With RPBE, we obtain for TaN (P-6m2) (WC-type structure, under a constant hydrostatic pressure of 8 GPa) a lattice parameter along the a axis of 2.939 Å and a unit-cell edge length c of 2.893 Å.